AgAu in R-3m, no. 166, cadmium-for-gold substitution (Cd_{Au}), 6.25% Cd by PBE => cell length a 2.938 Å, c lattice constant 14.41 Å, average nearest-neighbor distance at the 12-coordinate dopant site 2.949 Å, relative change in volume per atom 0.555 %
ordered Sc0.75In0.25N(11-20) surface in R-3m, no. 166, 4.9 Å film by PBE => WF 3.97 eV
Fe2Co2PdPtMn2 in R3m by PBEsol => electronic DOS in a window of about ±0.4 eV centered on the Fermi energy 0.973 states/eV per atom, spin polarisation of the electronic states near the Fermi level -31.32 %, highest spin moment of any atom 3.455 μ_B
Nb2CN in Pmm2, no. 25, neutral niobium vacancy (V_{Nb}) (next to 4 C and 2 N), 32-atom cell by r2SCAN => electronic DOS in a window of about ±0.4 eV centered on the Fermi energy 0.420 states/eV per atom
In2NP, (100) film, about 8 Å thick (on the ordered crystal's own axes), with As for the outermost P by PBEsol => electron affinity 4.32 eV
Ga6P5As in P3m1, no. 156, neutral antisite gallium on the phosphorus sublattice (Ga_{P}) (site 3 of 5), 36-atom cell, from the pure elements by PBE (remark: doubtful: it includes the strain energy of another functional's geometry) => defect formation energy 2.55 eV
ordered In0.5Ga0.5Se in R3m, no. 160, nanosheet, 2 layers by r2SCAN+SOC => computed band-gap energy 1.40 eV
Pd2Pt3 in C2/m, no. 12 by PBEsol => electronic DOS in a window of about ±0.2 eV centered on the Fermi energy 1.803 states/eV per atom
cubic Laves phase W2Hf, vanadium-for-tungsten substitution, 1 in 16 by r2SCAN => cell length a 7.567 Å, average nearest-neighbor distance at the 6-coordinate dopant site 2.649 Å, relative change in volume per atom -0.751 %
Zn5CdTeS2Se3 in Cm, no. 8 by Stillinger-Weber (force field) => V/N 23.6 Å^3/atom
AgLi3F4 in Im-3m, no. 229 by PBEsol => V/N 10.2 Å^3/atom
AlGa3In2As6 in P3m1, no. 156, germanium-for-aluminum substitution (Ge_{Al}), 1 in 4 by r2SCAN (remark: doubtful: the moment doesn't fit the electron count, so bands are partly filled on this k-mesh) => total spin magnetic moment of the cell 0.556 μ_B, highest spin moment of any atom 0.081 μ_B